Simulation summary

Calculations on GaMe3 adsorbed on Si(100)-(2×1), with one F on each dimer atom (associative (non-dissociative) adsorption at 0.85 nm⁻²) with r2SCAN+rVV10 (remark: at best metastable, as a reacted form is lower in r2SCAN+rVV10) yield a net Bader charge on the adsorbate of 0.06 e and a vacuum level shift on adsorption of -0.14 eV.

Calculations on NH2 adsorbed on Ir(111) with a precoverage of 3.9 NH nm⁻² (cell cross-section 1.03 nm^2) with rev-vdW-DF2 (remark: the layer has a lower arrangement that the search missed; the search may have missed a lower arrangement of the layer) yield a net Bader charge on the adsorbate of -0.23 e, a work function change on adsorption of -0.46 eV and a highest harmonic wavenumber of the adsorbate of 3422 cm-1.

Calculations on CH3CH(CH3)NC(CH3)NC(CH)CH3 on the Al/Ni-terminated (110) surface of NiAl with rev-vdW-DF2 yield a net Bader charge on the adsorbate of -1.75 e, a work function change on adsorption (one adsorbate per 1.64 nm²) of -0.94 eV and a highest harmonic wavenumber of the adsorbate of 3094 cm-1.

With r2SCAN+rVV10, we obtain for atomic O adsorbed on α-cristobalite SiO2(101) with 2.4 OSiMe3 and 2.4 OH per nm² (coverage 0.61 per nm²) (remark: distant slab atoms move, so it may depend on the cell's size; one of several forms of this termination; at best metastable, as a reacted form is lower in r2SCAN+rVV10; a bond of the surface opens) a net Bader charge on the adsorbate of -0.85 e, a vacuum level shift on adsorption of -0.04 eV and a magnitude of the adsorbate's Hirshfeld spin moment of 0.00 μB.